compound  space group  method  minimum direct gap minus fundamental gap from HSE06 with spin-orbit coupling [eV]  SOC-induced band gap narrowing (HSE06) [eV]
triclinic Cu2InAlSeS3  P1, No. 1  HSE06 with spin-orbit coupling  0.00  0.01